DFT results

C12H28N6NiS2 (P-1) | r²SCAN+rVV10 | Nv at 300 K: 1.9e+20 cm⁻³ | spacing between the uppermost valence band and the next one of like spin: 0.24 eV | energy separation between the spin-up and spin-down valence-band maxima: 0.44 eV
Rb5YbO4 (Pmmn) | DFT-r2SCAN | V/N: 24.6 Å^3/atom
YZr2Rh2 (I4/mmm) | DFT-r2SCAN | Rh–Rh nearest-neighbor distance: 2.54 Å | shortest Zr–Rh distance: 2.66 Å | shortest Y–Rh distance: 3.44 Å
Ba4Te3Se (Pmmm) | r²SCAN+SOC | spin-orbit-induced spin splitting in the valence band: 0.00 meV | coefficient α of the SOC-induced valence-band spin splitting: 0.00 eV Å | conduction-band spin splitting: 0.00 meV | spin-splitting parameter α of the conduction band: 0.00 eV Å
Cs3Ac3USe8 (R-3m) | r²SCAN+rVV10 | average atomic basin volume of cesium from Bader analysis: 39.8 Å^3 | average atomic basin volume of actinium from Bader analysis: 26.5 Å^3 | average atomic basin volume of uranium from Bader analysis: 21.4 Å^3 | average atomic basin volume of selenium from Bader analysis: 42.0 Å^3
Ce2W3O12 (C2/c) | r²SCAN+U | m*_DOS (electrons): 1.6 mₑ | conduction band effective density of states Nc at 300 K: 5.3e+19 cm⁻³ | energy separation to the next conduction band of the same spin: 0.09 eV | energy of the opposite-spin conduction band minimum above the CBM: 0.08 eV | effective hole mass for density of states calculations: 24 mₑ | Nv at 300 K: 2.9e+21 cm⁻³
YSbSe3 (P2_1/m) | r²SCAN+SOC | r2SCAN Eg w/ SOC: 1.02 eV
RbCr2Cl6 (P-31m) | r²SCAN+U+rVV10 shifted to the HSE06 gap | n(E ⊥ c) at 589 nm: 1.79 | refractive index n in the crystallographic c direction at λ = 589 nm: 1.84